According to PBEsol, silicon-site germanium in NiTaSi in R-3m, #166 (1 in 8) has an energy of substitution of 0.5 eV.

According to PBEsol, the (010) surface of Co2Pt2Cu in Imm2 (7.2 Å film) has an E_vac − EF of 5.1 eV.

According to r²SCAN, a RuTaLiSi(110) slab in F-43m, #216 (14.8 Å film) has an E_vac − EF of 3.6 eV.

At the r²SCAN level, a neutral chromium vacancy defect in Al5CoCr in P4/mmm, #123 (28-atom cell) shows an electronic density of states near the Fermi level (within about 0.4 eV) of 0.369 states/eV per atom, a spin polarization near the Fermi level of 3.64 %, a net spin magnetic moment per cell of 9.391 μB and a largest atomic spin magnetic moment of 3.203 μB.

At the r²SCAN level, a neutral aluminum antisite on the scandium site (site 3 of 4) in Al2ZrSc9 in P4/mmm, #123 (24-atom cell, from the pure elements) shows an energy of formation of -0.6 eV.

According to r²SCAN, beryllium-site iridium in B3 beryllium selenide (1 in 27) has a cell parameter a of 5.186 Å, a ⟨dNN⟩ (dopant site, 4-fold coordination) of 2.430 Å and a relative variation of the volume per atom of 1.399 %.

At the MACE-MPA-0 (machine-learned potential) level, a Co3Ta2Si(10-10) slab in P63/mmc, #194 (4.2 Å film) shows a surface energy per unit area of 2.9 J/m².

At the r²SCAN level, a CoTi2(100) slab in I4/mcm, #140 (11.6 Å film) shows an E_vac − EF of 3.0 eV.

At the vdW-DF3-opt2 level, neutral argon at an interstitial site in Sn5Ni5Ta4 in I-4, #82 (28-atom cell, from the pure elements) (remark: doubtful: it includes the strain energy of another functional's geometry) shows an energy of formation of 3.8 eV.

At the r2SCAN+D3(BJ)-ATM+SOC level, aluminum-site zirconium (site 1 of 2) in D022 niobium trialuminide in I4/mmm, #139 (1 in 27) shows an energy of substitution of 1.0 eV.

At the HSE06 level, a W3V2Ti2(10-11) slab in R-3m, #166 (7.5 Å film) shows an E_vac − EF of 3.7 eV.

At the r²SCAN level, ruthenium-site rhodium in RuMg2H4 in Cmcm, #63 (1 in 8) shows a cell parameter a of 6.944 Å, a lattice constant b of 8.389 Å, a lattice parameter c of 4.793 Å, a ⟨dNN⟩ (dopant site, 4-fold coordination) of 1.656 Å and a relative variation of the volume per atom of -0.015 %.

At the LDA level, a neutral hafnium antisite on the copper site in CuRh2Hf in P4/mmm, #123 (32-atom cell) shows an electronic density of states near the Fermi level (within about 0.4 eV) of 0.508 states/eV per atom.

According to MS0, a CrMoV2(110) slab in Fm-3m, #225 (8.4 Å film) (remark: doubtful: it includes the strain energy of another functional's geometry) has a surface energy per unit area of 3.0 J/m².

At the HSE06 level, a Rh4RuHf5(110) slab in P4/mmm, #123 (9.3 Å film) shows an E_vac − EF of 4.1 eV.

According to PBEsol, a SnCdPb2Te4(110) slab in P4mm, #99 (9.5 Å film) has a surface energy per unit area of 0.2 J/m².

According to r2SCAN+D3(BJ), a sheet of InSiS3 in C2/m (2 layers) has a direction-averaged hole mass mh (harmonic mean) of 0.877 m_0.

According to HSE06, a potassium manganese chloride(101) slab in P4/mbm, #127 (8.1 Å film) (remark: not the ground state) has a calculated band gap of 5.3 eV.

At the HSE06 level, a Pt2Ca2Ge(100) slab in Fdd2, #43 (7.3 Å film) (remark: doubtful: it includes the strain energy of another functional's geometry) shows a surface energy per unit area of 1.2 J/m².

According to PBEsol, a GeSiN2O(010) slab in Cc, #9 (11.3 Å film) has an ionization potential of 6.7 eV.

According to SevenNet-0 (machine-learned potential), a Ni2TbP2(100) slab in I4/mmm, #139 (5.7 Å film) has a surface energy per unit area of 1.2 J/m².

At the r²SCAN level, Zn3RuHf4 in P4/mmm, #123 shows an electronic density of states near the Fermi level (within about 0.2 eV) of 0.319 states/eV per atom.

At the vdW-DF3-opt2 level, the (001) surface of Ba8CuGa2 in C2/m (15.0 Å film) (remark: doubtful: it includes the strain energy of another functional's geometry) shows a surface energy per unit area of 0.5 J/m².

According to PET-OMat-S (machine-learned potential), neutral krypton at an interstitial site in CuZr2As4 in P-4m2, #115 (28-atom cell, from the pure elements) has an energy of formation of 5.3 eV.

At the LDA level, an Al5In(110) slab in P4/mmm, #123 (10.4 Å film) shows an E_vac − EF of 4.3 eV.

According to rev-vdW-DF2, CaNb2Pt2 in Fmmm has a calculated band gap of 0.0 eV.

According to r²SCAN, indium-site cadmium (site 1 of 2) in AlGaIn2As4 in P3m1, #156 (1 in 8) has an energy of substitution of 0.8 eV.

According to PBEsol, the (111) surface of Hf3Si in Pm-3m (7.3 Å film) has an electronic density of states near the Fermi level (within about 0.2 eV) of 1.212 states/eV per atom.

According to r²SCAN, the (010) surface of InGa3N2Sb2 in Cm (7.6 Å film) has a nearest-neighbor distance averaged over all atoms of 2.124 Å, a vertical distance between the film's topmost and bottommost nuclei of 7.130 Å and a minimum interatomic distance of 1.860 Å.

According to PBEsol, a neutral oxygen vacancy defect in PbCuK2N6O12 in Fmmm, #69 (44-atom cell, from the pure elements) has an energy of formation of 2.1 eV.

According to r2SCAN+D4, the (11-20) surface of InGa2AlO6 in R-3 (7.8 Å film) has an ionization potential of 7.6 eV.

According to TASK, Al8CuPtIr2 in P422, #89 has an electronic density of states near the Fermi level (within about 0.4 eV) of 0.348 states/eV per atom.